According to hybrid DFT (HSE06), neutral Bi_Sc in Sc2Sn3Bi (space group I4_1/amd, No. 141) (pure-element reservoirs, 24-atom supercell) (remark: doubtful: it includes the strain energy of another functional's geometry) has a formation energy of 2.74 eV.

According to hybrid DFT (HSE06), the Ca3MgAg2 (110) surface (space group P4/mmm, No. 123) (thickness t = 10.3 Å) (remark: doubtful: it includes the strain energy of another functional's geometry) has a surface energy γ of 0.56 J m-2.

At the WC level, the Sc4AgIn2Ga (10-10) surface (space group R-3m, No. 166) (thickness t = 7.0 Å) shows a work function φ of 3.25 eV.

At the hybrid DFT (HSE06) level, C_N in Ca2RhPdN (space group P4/mmm, No. 123) (1/6 substitution) (remark: doubtful: it includes the strain energy of another functional's geometry) shows an energy of substitution of 1.22 eV.

According to DFT-PBEsol, the (010) surface of FeBi2F8 (space group C2/m) (3.7 Å film) has an electron affinity of 3.69 eV.

At the MACE-MPA-0 (machine-learned potential) level, LaBiO3 (space group P2_1/c, No. 14) (remark: without LO-TO splitting) shows a highest Γ-point phonon frequency of 513 cm-1.

According to DFT (r2SCAN), Cl substituting for S in Sc5Sb3S (space group P-31m) (1 in 6) has an electronic density of states near the Fermi level (within about 0.4 eV) of 0.677 states/eV per atom.

At the DFT (LDA) level, Y3Ag3Al8 (space group C2/m, No. 12) shows an electronic density of states near the Fermi level (within about 0.4 eV) of 0.359 states/eV per atom.

According to DFT (r2SCAN), Ti6Ga2C (space group Fm-3m) has an electronic density of states near the Fermi level (within about 0.4 eV) of 0.898 states/eV per atom, a spin polarisation near the Fermi level of -12.09 % and a largest atomic spin magnetic moment of 0.327 Bohr magnetons.

According to r2SCAN+D3(BJ), the (110) surface of Cs2RuCl6 (space group Fm-3m) (7.2 Å film) has a magnetic moment per atom of 0.22 μ_B/atom.

According to DFT-PBEsol, the MnFe2Ni (11-20) surface (space group P-6m2, No. 187) (thickness t = 4.9 Å) has a theoretical VBM–CBM gap of 0.00 eV.

At the hybrid DFT (HSE06) level, the (10-10) surface of Mg3Y3CuGe2 (space group P-62m) (18.6 Å film) (remark: doubtful: it includes the strain energy of another functional's geometry) shows a surface energy γ of 1.29 J m-2.